Computed values

Ir1 Rh3 Sc6 Sn2 (I4mm, tetragonal); GGA-PBEsol; E_form -0.88 eV/atom